First-principles data

- Rb2CdNp2Se6 [C2/m, No. 12]: r2SCAN+rVV10 energy above hull 51 meV/atom, cohesive energy 4.05 eV/atom, density 5.72 g/cm³, formation energy with spin-orbit coupling -1.405 eV/atom
- CaFeP2O7 [P21/c, No. 14]: r2SCAN+U energy above hull 0.0 meV/atom, density 3.35 g/cm³